{"formula": "molybdenum", "sg": "Im3̄m", "case": "Si impurity", "xc": "optB86b-vdW on r2SCAN geometries", "remark": "the same calculation in r2SCAN missed its lab check on differences between solutes", "Q_vac (equilibrium, from the most stable site) [eV]": 4.00}
{"formula": "Cu", "sg": "Fm-3m", "case": "dissolved Si", "xc": "PBEsol on r2SCAN geometries", "remark": "the same calculation in r2SCAN missed its lab check on differences between solutes", "Q_vac (equilibrium, from the most stable site) [eV]": 1.81}
{"formula": "Ru", "sg": "P63/mmc", "case": "dissolved Si", "xc": "RPBE on r2SCAN geometries", "remark": "the same calculation in r2SCAN missed its lab check on differences between solutes", "Q_vac (equilibrium, from the most stable site) [eV]": 3.94}
{"formula": "iridium", "sg": "Fm3̄m", "case": "Al impurity", "xc": "RPBE on r2SCAN geometries", "remark": "the same calculation in r2SCAN missed its lab check on differences between solutes", "Q_vac (equilibrium, from the most stable site) [eV]": 3.76}
{"formula": "zirconium", "sg": "P6₃/mmc", "case": "Ag impurity", "xc": "r²SCAN", "remark": "this method missed its lab check on differences between solutes", "Q_vac (equilibrium, from the most stable site) [eV]": 3.05}
{"formula": "Rh", "sg": "Fm-3m", "case": "dissolved Hf", "xc": "optB86b-vdW on r2SCAN geometries", "remark": "the same calculation in r2SCAN missed its lab check on differences between solutes", "Q_vac (equilibrium, from the most stable site) [eV]": 3.73}
{"formula": "elemental tantalum", "sg": "Im3̄m", "case": "Ag impurity", "xc": "RPBE on r2SCAN geometries", "remark": "the same calculation in r2SCAN missed its lab check on differences between solutes", "Q_vac (equilibrium, from the most stable site) [eV]": 3.64}
{"formula": "osmium", "sg": "P6₃/mmc", "case": "Co impurity", "xc": "PBEsol on r2SCAN geometries", "remark": "the same calculation in r2SCAN missed its lab check on differences between solutes", "Q_vac (equilibrium, from the most stable site) [eV]": 6.21}